Simulation summary

aqueous species Hf(C7H4O3)(OH)4²⁻, octahedral, singlet, ligand bound by 1 carboxyl O and 1 phenolic O; ligand, in any protonation state: salicylate | ωB97M-V/SMD//B3LYP-D4 with no outer waters | Hf partial atomic charge (IAO): 1.64 e | intrinsic atomic orbital charge on the salicylate ligand: -1.38 e | IAO group charge averaged over the hydroxide ligands: -0.57 e | max q_IAO(H): 0.384 e